Calculated properties

Calculations on carbon in an interstitial position in tetragonal zirconium(IV) oxide with HSE06 (remark: a further charge may be stable; a lower state may be missing; this method missed its lab check) yield a maximum stable charge state, q<sub>max</sub> of 4 e and a minimum stable charge q<sub>min</sub> of 0.00 e.

Calculations on chlorine in an interstitial position in ferroelectric lithium metaniobate with r2SCAN with HSE06 band edges (remark: a lower state may be missing; the guest may have taken a host atom's site; a further charge may be stable) yield a maximum stable charge state, q<sub>max</sub> of 3 e.